Within ensemble Monte Carlo (on r2SCAN's valleys corrected by HSE06), ScGa₃N₄ (scandium gallium nitride) in Cm, monoclinic (bands: hse06, direction: fastest, kelvin: 300, field: 100, length: 50) is found to have a peak electron drift velocity of 2.90 10⁷ cm/s, an electric field to reach 90% of the maximum electron drift velocity of 130 kV/cm, a threshold field Eth for peak electron velocity of 180 kV/cm, an electron velocity roll-off from the peak field Ep to 2E_p of 48 %, an electron drift velocity at 100 kV/cm of 2.37 10⁷ cm/s and an electron ⟨E⟩ at 100 kV/cm of 0.107 eV.

phenacite-type Ge₃N₄ (bands: hse06, direction: fastest, kelvin: 300, field: 100, length: 50) was studied in ensemble Monte Carlo (on r2SCAN's valleys corrected by HSE06), where its peak electron drift velocity equals 2.68 10⁷ cm/s, its electric field to reach 90% of the maximum electron drift velocity equals 200 kV/cm, its threshold field Eth for peak electron velocity equals 300 kV/cm, its electron velocity roll-off from the peak field Ep to 2E_p equals 25 %, its electron drift velocity at 100 kV/cm equals 1.82 10⁷ cm/s and its electron ⟨E⟩ at 100 kV/cm equals 0.083 eV.

Cd4Te3Se in Pmm2 (bands: hse06, direction: fastest, kelvin: 300, field: 100, length: 50) was studied in ensemble Monte Carlo (on r2SCAN's valleys corrected by HSE06), where its peak electron drift velocity equals 1.48 10⁷ cm/s, its electric field to reach 90% of the maximum electron drift velocity equals 11 kV/cm, its threshold field Eth for peak electron velocity equals 15 kV/cm, its electron velocity roll-off from the peak field Ep to 2E_p equals 32 %, its electron drift velocity at 100 kV/cm equals 0.51 10⁷ cm/s and its electron ⟨E⟩ at 100 kV/cm equals 1.150 eV.

CoAsS in Pca21 (bands: hse06, direction: fastest, kelvin: 300, field: 100, length: 50) was studied in ensemble Monte Carlo (on r2SCAN's valleys corrected by HSE06), where its peak electron drift velocity equals 0.50 10⁷ cm/s, its electric field to reach 90% of the maximum electron drift velocity equals 110 kV/cm, its electron drift velocity at 100 kV/cm equals 0.44 10⁷ cm/s, its electron ⟨E⟩ at 100 kV/cm equals 0.096 eV, its average electron velocity over the first 50 nm at 100 kV/cm equals 0.43 10⁷ cm/s and its Monte Carlo electron mobility along the field equals 86 cm2/V·s.